Calculated properties

Formula	Space group	Case	Theory	Remark	Result
the gas-phase ion-pair formation e⁻ + MoCl(NCMe)2 → Mo(NCMe)2⁺ + Cl⁻ + e⁻	-	NCMe: acetonitrile	ωB97M-V//ωB97X-D3(BJ)	not checked against measurements	thermochemical threshold at 0 K 4.75 eV
VSi2	P6222	free-standing 0.63 nm thick (0001) film, 3 atomic layers	RPBE on rescaled r²SCAN geometries	-	density of states at the Fermi level 0.397 states/(eV atom)
V_N near the Si4O5N2/Si(001) interface	-	interface 1, depth 4.1 Å into a-Si4O5N2, 3 silicon neighbors	r2SCAN meta-GGA	one site in one model; a metastable level in HSE06; the defect moves or rebonds away from this site; includes a wider rearrangement of the stack; the same calculation in HSE06 missed its lab check	+1/0 CTL with respect to the VBM of Si 0.63 eV
amorphous indium gallium zinc oxide with an atomic ratio of In:Ga:Zn = 1:3:2	-	Ga atom (with a share of the trapped electrons; neighbours O at 1.88, 1.90 and 1.94 Å; nearest metal Ga at 2.51 Å; 1.44 Å from the defect) at an O vacancy (charge 0; the missing O was bonded to 1 In and 3 Ga; nearest metals Ga at 1.4 Å, Ga at 1.5 Å, Ga at 2.4 Å, In at 2.4 Å and Ga at 3.2 Å)	LAK ΔSCF on r²SCAN geometries	not checked against measurements; a learned potential made the glass	ΔBE(Ga 2p) relative to the Ga mean in the defect-free film -0.18 eV
reaction Cu(cyclo[CH2CH2CHCHCH2CHCHCH])* → Cu* + cyclo[CH2CH2CHCHCH2CHCHCH]* on Al-terminated θ-CuAl2(001)	-	-	r²SCAN+rVV10//rev-vdW-DF2	this method puts whole depositions too far uphill; the surface itself rearranges	reaction energy with each species adsorbed separately 0.27 eV
La-doped wurtzite GaN with La on 16.7% of cation sites	-	(0001) film, +3% biaxial strain, one Ga40La8N48 SQS, single-domain	r²SCAN+rVV10	not checked against measurements	elastic modulus C11 225 GPa; elastic modulus C12 93 GPa; elastic modulus C13 90 GPa; elastic modulus C33 262 GPa; elastic modulus C44 72 GPa
O vacancy with added S near the amorphous SiO2/amorphous InGaZnO4 interface (model 2)	-	in the amorphous InGaZnO4, 0.5 Å away from interface 1	TASK	one site in one model; a metastable level in HSE06; the glass itself may hold the carrier; includes a wider rearrangement of the stack; the same calculation in HSE06 missed its lab check	(+2/+1) charge transition level above the VBM of amorphous InGaZnO4 0.83 eV
Ge-I	-	nickel in an interstitial position, neutral charge state	DFT (PBEsol)	the host's gap nearly or wholly closes in this functional; rough, as an atom is too loosely held to be harmonic; sensitive to a small gap between the defect's levels	harmonic nickel–germanium stretch constant for the 6 closest germanium atoms 3.1 eV/Å²
MoSi2(112) surface reaction MoF6* → MoF5* + F* (tetragonal structure, Si-terminated slab, 9.7 at./nm² of preadsorbed F)	-	1.24 nm² surface supercell	harmonic transition-state theory on RPBE//rev-vdW-DF2	the surface itself rearranges; the layer rearranges into a higher form than its reference, and a lower one may exist; an adsorbed state may be short-lived; the barrier may be too high, as the path starts above the reactants' lowest state; may include a further rebuilding of the surface; the reactant is unbound in this method, so this means little	200 °C forward rate constant, log10(k/s⁻¹) -0.6; 300 °C forward rate constant, log10(k/s⁻¹) 1.6; 400 °C forward rate constant, log10(k/s⁻¹) 3.1
CH2C(C)CH adsorbed on Ru(10-11)	-	-	optB88-vdW//rev-vdW-DF2	the same calculation in rev-vdW-DF2 missed its lab check	reaction energy of formation from gaseous CH4 and gaseous H2 3.42 eV
amorphous SiO2 with 4.1 OH per nm²	-	band of the torsion of OH bonded to Si (one mode per cell) at the reacting site after the step O-H* + Si(nPr)(OMe)3 → O-Si(nPr)(OMe)2* + MeOH, 1.5 nm² cell	rev-vdW-DF2	such values missed their lab check in r2SCAN+rVV10; one small patch, and a learned potential made the glass; the product may have lower forms; less sure, as it couples to atoms that were held	harmonic vibrational frequency 738 1/cm
hydroxylated monoclinic ZrO2(-111), with 4.5 bridging OH per nm², carrying the product of O-H* + Ru(tmm)(CO)3 → O-Ru(CO)3(tmm·H)*	-	H2 adsorbed, 1.33 nm² surface unit cell	r²SCAN+rVV10	-	difference in cell dipole moment, after minus before adsorption (positive if its positive end points outward) 0.05 e Å; ZPE correction to E_ads 0.10 eV; ΔS_ads (harmonic, 250 °C, 1 bar) -94 J/(mol K)
vacancy on the Os sublattice at the Al-terminated (100) surface of CsCl-type OsAl	-	lowest-energy termination, no surface reconstruction	r²SCAN + transition-state theory with r²SCAN vibrations	this method missed its lab check on pure metals' adatoms; uses lower magnetic states in which it wasn't relaxed	log10 of the single-defect diffusivity in cm² s⁻¹ at 300 °C -25.5; lg(δD) for surface mass transport, δD in cm³/s, T = 100 °C, stoichiometric crystal -59.0; lg(δD) for surface mass transport, δD in cm³/s, T = 300 °C, stoichiometric crystal -41.1; lg(δD) for surface mass transport, δD in cm³/s, T = 400 °C, stoichiometric crystal -36.1
otherwise H-covered Si(110)	-	reaction Si2H5* + H* → SiH2* + SiH4(g) (elimination from an adsorbed fragment; the group's SiH3 leaves with the other site's H, and its Si atom bonds to that site) at two bonded surface atoms (Si-Si2H5 and Si-H), 1.25 nm² cell	r²SCAN+rVV10	-	saddle-point distance R(Si···H) of the bond formed in the reaction 1.58 Å; Si-Si distance at the transition state (a bond that the reaction forms) 2.80 Å; Si-Si distance at the transition state (a bond that the reaction breaks) 2.97 Å; TS bond length of the scissile Si-H bond 1.72 Å; lower bound on the imaginary frequency of the transition state 379 1/cm
Mo(110) (clean surface)	-	reaction Ru(EtCp)2 → Ru(EtCp)* + EtCp* (Ru(EtCp)2 = bis(ethylcyclopentadienyl)ruthenium) at a full inhibitor layer of butylphosphonic acid (bound by BuPO3H2 → PC4H10O3* + ½ H2; 5.9 per nm²), less one molecule per cell,, in-plane cell area 1.54 nm², pressure of the gas 10 Pa	transition-state theory on r²SCAN+rVV10	not checked against measurements; a surface atom is drawn up, over an unknown barrier; from a constrained structure, not a true saddle; its electronic state is in doubt; the final products' energy is unknown; the reference layer relaxed to a lower form; with estimated vibrations	log10 of the site-normalised net rate (s⁻¹) at 150 °C, parallel reactions not considered -100.6; log10 of the site-normalised net rate (s⁻¹) at 250 °C, parallel reactions not considered -81.6; log10 of the site-normalised net rate (s⁻¹) at 350 °C, parallel reactions not considered -68.7
Cu	Fm-3m	Zr-H pair (Zr on Cu's site and interstitial H), 108-site supercell	RPBE on rescaled r²SCAN geometries	not checked against measurements	binding energy (most stable structure identified, positive for attraction and negative for repulsion) 0.090 eV